DFT-r2SCAN predicts that Mn2NI [No. 166] has a theoretical smallest valence-to-conduction band separation at the same k-point of 1.25 eV. DFT-PBE gives V2SrCs4O8 [No. 166] a magnetic moment per atom of 0.00 μ_B/atom. DFT-HSE06 gives Hg2Cs3Cl7 [No. 38] a theoretical electronic band gap of 3.64 eV. DFT-r2SCAN predicts that LuMnRu2 [Fm-3m] has a maximum atomic magnetic moment μ_max of 3.68 μ_B, a spontaneous magnetization of 0.00 T, an unsigned degree of spin polarisation at E_F of 0.0 % and an energy by which FM order is favored over the best competing order of -96.8 meV per magnetic atom. DFT-HSE06 predicts that ZrLaI6 [No. 10] has a theoretical electronic band gap of 0.92 eV. DFT-r2SCAN gives Zn2Li10O7 [No. 38] a magnetic moment per atom of 0.00 μ_B/atom. DFT-r2SCAN gives TaAlMg2O6 [No. 146] a ΔE_f of -3.12 eV/atom. HSEsol gives ThTe2Se [No. 11] a theoretical electronic band gap of 1.31 eV. DFT-r2SCAN predicts that RuUGe [No. 62] (remark: the magnetic order is undecided) has a maximum atomic magnetic moment μ_max of 1.90 μ_B and an unsigned degree of spin polarisation at E_F of 0.0 %. DFT-PBE gives PbHfF7 [Pm] a magnetic moment per atom of 0.00 μ_B/atom. DFT-HSE06 predicts that LiTiBO4 [I-4] has a theoretical electronic band gap of 5.67 eV. DFT-r2SCAN gives Os3Ni2Hf3B2 [No. 26] a ΔE_f of -0.65 eV/atom. DFT-r2SCAN gives V2CsO5 [No. 59] a shear modulus of 24 GPa and a Young's modulus of 62 GPa. r2SCAN+U gives cesium nickel trifluoride [No. 166] a ΔE_f of -2.63 eV/atom. DFT-r2SCAN predicts that Mn2CsP2 [No. 139] has a shear modulus of 23 GPa and a Young's modulus of 54 GPa. r2SCAN+U gives Fe3Li3SbO8 [No. 12] an atomic volume of 10.4 Å³/atom. DFT-PBE gives Os3TaTi2Si3 [No. 46] an atomic volume of 14.6 Å³/atom. DFT-r2SCAN gives Fe2ZrSi2 [No. 139] (spin-restricted) a calculated density of 6.34 g/cm^3, a cohesive energy E_c of 5.35 eV/atom and a N(E_F) of 0.517 per eV per atom. DFT-r2SCAN gives Ni3Zn2TeO8 [No. 166] a maximum atomic magnetic moment μ_max of 1.62 μ_B, a spontaneous magnetization of 0.00 T and an energy by which FM order is favored over the best competing order of -7 meV per magnetic atom. r2SCAN+U gives IrMnBa2O6 [No. 225] a maximum atomic magnetic moment μ_max of 4.13 μ_B, a spontaneous magnetization of 0.17 T and an energy by which FM order is favored over the best competing order of -82 meV per magnetic atom. DD-r2SCANH with spin-orbit coupling predicts that rhenium nitride tetrachloride [No. 79] has an offset of the lowest direct gap above the band gap computed with DD-r²SCANH of 0.18 eV. DD-r2SCANH with spin-orbit coupling predicts that InTlTeSe [No. 8] has a theoretical electronic band gap of 1.93 eV. DFT-r2SCAN predicts that Rh2EuAs2 [No. 139] has a calculated density of 8.83 g/cm^3, a decomposition energy ΔE_d (compound minus competing phases) of -31 meV atom⁻¹, a cohesive energy E_c of 4.68 eV/atom and a N(E_F) of 0.55 per eV per atom. DFT-r2SCAN gives In6Ni3La [No. 59] a calculated density of 8.28 g/cm^3, a decomposition energy ΔE_d (compound minus competing phases) of 13 meV atom⁻¹, a cohesive energy E_c of 3.60 eV/atom and a N(E_F) of 0.42 per eV per atom.